Simulation summary

Calculations on La3Pd2Si2N3 in I4/mmm with r²SCAN yield a R(450 nm) of 28 %, a R(550 nm) of 25 %, a R(633 nm) of 23 % and a R(650 nm) of 23 %.

With r²SCAN, we obtain for Y2Cu3Au in Imm2 a R(450 nm) of 45 %, a R(550 nm) of 62 %, a R(633 nm) of 70 % and a R(650 nm) of 70 %.

With r²SCAN, we obtain for Ti3Al in Pm-3n a R(450 nm) of 53 %, a R(550 nm) of 58 %, a R(633 nm) of 64 % and a R(650 nm) of 64 %.

Calculations on Ca2MgZn3 in P63/mmc with r²SCAN yield a R(450 nm) of 74 %, a R(550 nm) of 76 %, a R(633 nm) of 81 % and a R(650 nm) of 81 %.

Calculations on Mg5Hf in P4/mmm with r²SCAN yield a R(450 nm) of 81 %, a R(550 nm) of 81 %, a R(633 nm) of 80 % and a R(650 nm) of 78 %.

With r²SCAN, we obtain for PaPd6Cu in P4/mmm a R(450 nm) of 53 %, a R(550 nm) of 49 %, a R(633 nm) of 52 % and a R(650 nm) of 53 %.

With r²SCAN, we obtain for TaCuAu in P-6m2 a R(450 nm) of 60 %, a R(550 nm) of 64 %, a R(633 nm) of 64 % and a R(650 nm) of 64 %.

With r²SCAN, we obtain for Ta3Mo2Mn in Cmmm a R(450 nm) of 55 %, a R(550 nm) of 54 %, a R(633 nm) of 53 % and a R(650 nm) of 54 %.

Calculations on Mg2Rh4GaGe in P4/mmm with r²SCAN yield a R(450 nm) of 47 %, a R(550 nm) of 49 %, a R(633 nm) of 51 % and a R(650 nm) of 52 %.

With r²SCAN, we obtain for NiRhCu6 in P4/mmm a R(450 nm) of 60 %, a R(550 nm) of 58 %, a R(633 nm) of 60 % and a R(650 nm) of 61 %.

Calculations on ScCoAl in P-62m with r²SCAN yield a R(450 nm) of 57 %, a R(550 nm) of 57 %, a R(633 nm) of 53 % and a R(650 nm) of 51 %.

Calculations on SrNbO3 in Imma with r²SCAN yield a R(450 nm) of 4 %, a R(550 nm) of 14 %, a R(633 nm) of 74 % and a R(650 nm) of 77 %.

Calculations on HfTi2Al5 in I4/mmm with r²SCAN yield a R(450 nm) of 52 %, a R(550 nm) of 55 %, a R(633 nm) of 59 % and a R(650 nm) of 59 %.

With r²SCAN, we obtain for La2MgPd3P4 in P-4m2 a R(450 nm) of 42 %, a R(550 nm) of 43 %, a R(633 nm) of 41 % and a R(650 nm) of 40 %.

Calculations on La2PdCu3P4 in P-4m2 with r²SCAN yield a R(450 nm) of 50 %, a R(550 nm) of 49 %, a R(633 nm) of 47 % and a R(650 nm) of 47 %.

Calculations on YScPt4Ga2 in P-6m2 with r²SCAN yield a R(450 nm) of 43 %, a R(550 nm) of 47 %, a R(633 nm) of 52 % and a R(650 nm) of 53 %.